First-principles data

1. AsIn₃P₂ (P3m1, trigonal), biaxially strained by -1.5% in the (0001) plane: PBEsol mean atomic volume 25.8 Å3/atom
2. GeSb₂SeTe₃ (R3m, rhombohedral), uniaxial [112̄0] strain of -0.75%: rev-vdW-DF2 cell parameter a 4.223 Å, lattice parameter c 40.55 Å, ρ 6.219 g cm⁻³, ⟨dNN⟩ 2.931 Å, shortest bond length from Se to its first coordination sphere 2.863 Å, longest Se bond length in the first coordination shell 3.130 Å
3. CHfN₂Ti₂ (I4/mmm, tetragonal), uniaxial [001] strain of -3%: r2SCAN mean lateral strain ε_lat 0.596 %
4. PdAu3 (C2/m), +2.4% biaxial strain in the (100) plane, other dimensions held: PBE (remark: doubtful) energy difference ΔE with respect to the unstrained lattice 17.05 meV per atom